DFT-r2SCAN predicts that Mg6RhAg2(0001) surface in P-3m1 (8.7-Å-thick slab) (remark: doubtful) has a density of electronic states g(E) within roughly 0.2 eV on either side of the Fermi level of 0.470 states/eV per atom.

BLYP predicts that the (110) surface of Sc2NbZn in P4/mmm (8.7 Å film) has a density of electronic states g(E) within roughly 0.2 eV on either side of the Fermi level of 1.232 states/eV per atom.

DFT-PBEsol predicts that a (10-11) film of Sr4In2Ga (about 14 Å thick (on the ordered crystal's own axes), with Ba for the outermost Sr) has a density of electronic states g(E) within roughly 0.2 eV on either side of the Fermi level of 0.983 states/eV per atom.

DFT-PBEsol predicts that MnNi5(010) surface in Cmmm (10.5-Å-thick slab) has a density of electronic states g(E) within roughly 0.2 eV on either side of the Fermi level of 1.546 states/eV per atom, a near-E_F spin polarization of -10.66 % and a highest spin magnetic moment among all atomic sites of 2.830 μB.

DFT (LDA) predicts that Sn5Te6(110) surface in C2/m (18.6-Å-thick slab) has a density of electronic states g(E) within roughly 0.2 eV on either side of the Fermi level of 0.569 states/eV per atom.

rev-vdW-DF2 gives a two-dimensional structure of 2H-VS2 in P63/mmc (1 ML) a density of electronic states g(E) within roughly 0.2 eV on either side of the Fermi level of 0.501 states/eV per atom, a near-E_F spin polarization of -24.96 % and a highest spin magnetic moment among all atomic sites of 0.793 μB.

DFT-r2SCAN predicts that CaScCu2Ge2 in P-3m1 has a density of electronic states g(E) within roughly 0.2 eV on either side of the Fermi level of 0.397 states/eV per atom.

r²SCAN+SOC predicts that ScZnSn(010) surface in Pnma (8.6-Å-thick slab) has a density of electronic states g(E) within roughly 0.2 eV on either side of the Fermi level of 0.577 states/eV per atom.

DFT-HSE06 predicts that Y2CuSe(100) surface in Cmcm (15.4-Å-thick slab) has a density of electronic states g(E) within roughly 0.2 eV on either side of the Fermi level of 0.567 states/eV per atom.

LDA (VWN) predicts that Ag4Cu in P4/mmm has a density of electronic states g(E) within roughly 0.2 eV on either side of the Fermi level of 0.284 states/eV per atom.

DFT-r2SCAN gives a (101) slab of LaRu2Sb2 (slab thickness of about 8 Å, surface indexed in the ordered cell) a density of electronic states g(E) within roughly 0.2 eV on either side of the Fermi level of 0.854 states/eV per atom.

DFT-PBEsol predicts that Au5Sn4 in I4/m has a density of electronic states g(E) within roughly 0.2 eV on either side of the Fermi level of 0.420 states/eV per atom.

DFT-r2SCAN gives the (11-20) surface of Ta3AsP2 in P-6m2 (5.0 Å film) a density of electronic states g(E) within roughly 0.2 eV on either side of the Fermi level of 0.728 states/eV per atom.

r²SCAN-L gives a (001) film of Ir2Ni (about 12 Å thick ({110} on the underlying cubic axes)) a density of electronic states g(E) within roughly 0.2 eV on either side of the Fermi level of 1.470 states/eV per atom.

rev-vdW-DF2 gives Pt2AgZn2 in P4/mbm a density of electronic states g(E) within roughly 0.2 eV on either side of the Fermi level of 0.264 states/eV per atom.

vdW-DF3-opt2 predicts that Rh2Zn(001) surface in I4/mmm (21.9-Å-thick slab) has a density of electronic states g(E) within roughly 0.2 eV on either side of the Fermi level of 1.505 states/eV per atom.

BEEF-vdW predicts that a (101) slab of YAuBi2 (thickness ≈ 8 Å, indexed as {112} in the underlying tetragonal cell, P substituted for the outermost Bi) has a density of electronic states g(E) within roughly 0.2 eV on either side of the Fermi level of 0.493 states/eV per atom.

HSEsol gives Ta2NbWC4 in P4mm a density of electronic states g(E) within roughly 0.2 eV on either side of the Fermi level of 0.293 states/eV per atom.

DFT-PBEsol predicts that the (110) surface of TaCuZn2 in P4mm (4.0 Å film) has a density of electronic states g(E) within roughly 0.2 eV on either side of the Fermi level of 0.690 states/eV per atom.

DFT-r2SCAN gives the (110) surface of Pd4AuSn in C2/m (10.7 Å film) a density of electronic states g(E) within roughly 0.2 eV on either side of the Fermi level of 0.402 states/eV per atom.

DFT (LDA) predicts that Ti2Al(10-10) surface in P-62m (8.7-Å-thick slab) has a density of electronic states g(E) within roughly 0.2 eV on either side of the Fermi level of 0.968 states/eV per atom.

mBEEF gives RhPdAs(10-10) surface in P-62m (22.3-Å-thick slab) a density of electronic states g(E) within roughly 0.2 eV on either side of the Fermi level of 0.304 states/eV per atom.

DFT-HSE06 predicts that the (0001) surface of PtCu3 in P63/mmc (10.6 Å film) (remark: doubtful) has a density of electronic states g(E) within roughly 0.2 eV on either side of the Fermi level of 0.332 states/eV per atom.

HSE03 gives Au8Ge(110) surface in I4/mmm (6.2-Å-thick slab) (remark: doubtful) a density of electronic states g(E) within roughly 0.2 eV on either side of the Fermi level of 0.367 states/eV per atom.

DFT-HSE06 gives AgBiSTe(100) surface in P4/nmm (7.0-Å-thick slab) a density of electronic states g(E) within roughly 0.2 eV on either side of the Fermi level of 0.107 states/eV per atom.

DFT-HSE06 predicts that MgLaPd2(10-10) surface in R-3m (7.8-Å-thick slab) has a density of electronic states g(E) within roughly 0.2 eV on either side of the Fermi level of 0.362 states/eV per atom.

r²SCAN+D3(BJ)-ATM gives the (110) surface of WRuGe2 in Fm-3m (4.3 Å film) (remark: doubtful) a density of electronic states g(E) within roughly 0.2 eV on either side of the Fermi level of 0.552 states/eV per atom.

DFT-PBEsol predicts that the (0001) surface of Mg7In2 in P-31m (7.8 Å film) has a density of electronic states g(E) within roughly 0.2 eV on either side of the Fermi level of 0.539 states/eV per atom.

DFT-r2SCAN gives Li2CuSn2(001) surface in I41/amd (9.6-Å-thick slab) a density of electronic states g(E) within roughly 0.2 eV on either side of the Fermi level of 0.491 states/eV per atom.

AM05 predicts that a (110) slab of ScAuAg (~7 Å thick, outermost Ag replaced by Pd) (remark: doubtful) has a density of electronic states g(E) within roughly 0.2 eV on either side of the Fermi level of 0.567 states/eV per atom.

TASK gives the (110) surface of La2PdGa in P4/mmm (10.3 Å film) (remark: doubtful) a density of electronic states g(E) within roughly 0.2 eV on either side of the Fermi level of 0.554 states/eV per atom.

r²SCAN+SOC predicts that TiPdAu in I4mm has a density of electronic states g(E) within roughly 0.2 eV on either side of the Fermi level of 0.464 states/eV per atom and a ⟨v_F⟩ of 3.991 10⁵ m/s.